- ScYAsSb in R3m: MACE-MPA-0 (machine-learned potential) lowest optical phonon at the zone centre (negative if imaginary) 121.5 cm⁻¹
- MnFe3PtNi3 in P-4m2: PET-OMat-S (machine-learned potential) lowest optical phonon at the zone centre (negative if imaginary) 133.8 cm⁻¹
- ordered Mg0.25Cd0.5Hg0.25S in I-42m: MACE-MPA-0 (machine-learned potential) lowest optical phonon at the zone centre (negative if imaginary) 42.18 cm⁻¹
- V3Co2 in P4/mmm: PET-OMat-S (machine-learned potential) lowest optical phonon at the zone centre (negative if imaginary) 69.53 cm⁻¹
- GaBPAs in R3m, +2.4% biaxial strain in the (0001) plane, other dimensions held: BEEF-vdW lowest optical phonon at the zone centre (negative if imaginary) 100.3 cm⁻¹
- Ir7Fe2 in P-31m: DFT (PBEsol) (remark: not the ground state) lowest optical phonon at the zone centre (negative if imaginary) 89.48 cm⁻¹
- α-manganous sulfate, under biaxial strain of -3.6% in the (001) plane, other dimensions fixed: r2SCAN meta-GGA lowest optical phonon at the zone centre (negative if imaginary) 16.20 cm⁻¹
- CeRuSbO in P4/nmm: MACE-MPA-0 (machine-learned potential) lowest optical phonon at the zone centre (negative if imaginary) 71.37 cm⁻¹